Relaxed structures from a DFT study of Hf on Al's site next to O on N's site in AlN (P63mc)

They can include metastable forms, forms that only their symmetry keeps from distorting, and reference structures, such as a clean host or a free molecule. Many lattices were held, and may come from another functional. Learned potentials proposed many of the starting structures, and made any amorphous part.

A supercell with the defect (79 Al, 1 Hf, 79 N and 1 O atoms), relaxed in r2SCAN:
160
Lattice="-12.4285 0 0 6.2142 -5.3817 9.9579 -1.5536 13.4542 0" pbc="T T T"
Al -12.431 1.78 0
Al -9.316 1.772 0.007
Al -4.647 4.492 0.011
Al -1.529 4.515 0.015
Al -6.188 7.175 0
Al -3.079 7.174 0.001
Al -10.896 9.83 0.02
Al -1.542 9.849 0.003
Al -4.654 9.868 -0.001
Al -12.435 12.543 0.01
N -10.882 4.341 1.825
N -9.208 7.25 1.828
N -10.88 -0.908 1.911
N -7.766 -0.91 1.901
N -4.657 -0.892 1.896
N -1.565 -0.902 1.897
N -9.314 1.767 1.904
N -6.211 1.793 1.9
N -3.105 1.798 1.899
N -0.012 1.767 1.9
N -7.772 4.486 1.894
N -4.658 4.49 1.911
N -1.542 4.513 1.932
N -6.199 7.179 1.898
N -3.115 7.179 1.909
N -10.897 9.842 1.936
N -7.754 9.886 1.894
N -4.657 9.865 1.903
N -1.564 9.876 1.911
Hf -10.964 6.325 2.25
Al -10.876 0.886 2.494
Al -7.759 0.884 2.486
Al -4.657 0.898 2.485
Al -1.564 0.884 2.488
Al -0.026 3.538 2.502
Al -9.302 3.55 2.489
Al -6.213 3.586 2.487
Al -3.112 3.583 2.497
Al -7.733 6.277 2.491
Al -4.67 6.284 2.502
Al -9.295 9.015 2.502
Al -6.211 8.973 2.487
Al -3.111 8.972 2.511
Al -10.873 11.666 2.502
Al -7.759 11.669 2.487
Al -4.665 11.657 2.488
Al -1.571 11.675 2.499
Al -1.686 6.255 2.65
Al -0.048 9.102 2.655
O -0.281 7.342 2.861
N -9.311 -1.768 4.397
N -6.216 -1.797 4.385
N -3.107 -1.798 4.388
N -0.015 -1.77 4.398
N -7.763 0.904 4.385
N -4.661 0.889 4.387
N -1.555 0.9 4.386
N 1.554 0.897 4.39
N -9.333 3.589 4.38
N -6.224 3.592 4.385
N -3.125 3.571 4.391
N -0.01 3.585 4.394
N -7.785 6.286 4.384
N -4.696 6.284 4.398
N 1.535 6.284 4.427
N -9.328 8.978 4.397
N -6.22 8.968 4.389
N -3.107 8.967 4.414
N -1.687 6.209 4.536
N -0.004 9.121 4.541
Al -0.074 7.218 4.875
Al -7.761 -0.885 4.977
Al -4.663 -0.908 4.967
Al -1.562 -0.887 4.981
Al 1.554 -0.894 4.989
Al -9.322 1.796 4.975
Al -6.211 1.797 4.969
Al -3.109 1.788 4.97
Al 0.004 1.789 4.983
Al -1.579 4.444 5.034
Al -7.781 4.488 4.973
Al -4.669 4.488 4.977
Al 1.544 4.492 4.991
Al -9.342 7.178 4.992
Al -6.237 7.177 4.991
Al -7.767 9.865 4.983
Al -4.668 9.863 4.984
Al -1.587 9.914 5.05
Al 1.576 9.914 5.043
Al -3.168 7.176 5.051
N -0.021 7.188 6.85
N -6.214 -3.598 6.879
N -3.114 -3.599 6.88
N -0.027 -3.571 6.932
N 3.128 -3.569 6.928
N -7.762 -0.894 6.87
N -4.659 -0.923 6.86
N -1.552 -0.897 6.877
N 1.56 -0.897 6.891
N -6.196 1.787 6.868
N -3.088 1.799 6.862
N 0.015 1.79 6.878
N 3.113 1.798 6.869
N -7.775 4.483 6.867
N -4.663 4.485 6.872
N -1.55 4.462 6.917
N 1.551 4.479 6.886
N -9.326 7.177 6.888
N -6.227 7.168 6.89
N -3.141 7.181 6.933
Al -7.761 0.9 7.45
Al -4.629 0.875 7.412
Al -6.217 3.586 7.45
Al -1.556 6.282 7.45
Al 1.527 6.289 7.443
Al -6.222 -1.804 7.452
Al -3.098 -1.807 7.455
Al 0.003 -1.782 7.491
Al 3.12 -1.779 7.496
Al -1.538 0.895 7.455
Al 1.568 0.898 7.473
Al -3.114 3.591 7.466
Al 0.006 3.58 7.483
Al 3.106 3.588 7.472
Al -7.78 6.271 7.477
Al -4.68 6.266 7.498
Al -6.218 8.961 7.475
Al -3.121 8.97 7.502
Al -0.003 8.971 7.452
Al 3.111 8.965 7.485
N -6.225 -1.813 9.35
N -4.547 0.828 9.286
N -1.51 0.889 9.35
N 4.671 0.9 9.335
N -6.218 3.579 9.336
N -4.66 -4.497 9.377
N -1.552 -4.496 9.392
N 1.559 -4.481 9.366
N 4.663 -4.495 9.379
N -3.077 -1.829 9.351
N 0.014 -1.789 9.386
N 3.127 -1.779 9.396
N 1.577 0.9 9.373
N -3.108 3.602 9.359
N 0.008 3.584 9.379
N 3.113 3.585 9.374
N -7.772 6.266 9.377
N -4.671 6.254 9.398
N -1.55 6.28 9.362
N 1.548 6.276 9.358
Al -4.646 -0.96 9.871
Al -1.545 -0.901 9.949
Al -6.131 1.745 9.888
Al -3.048 1.808 9.875
Al -1.547 4.492 9.947
Al 0 7.179 9.947
Al 0.007 -3.591 9.955
Al 3.111 -3.585 9.952
Al -3.107 7.158 9.956
Al 3.1 7.164 9.954
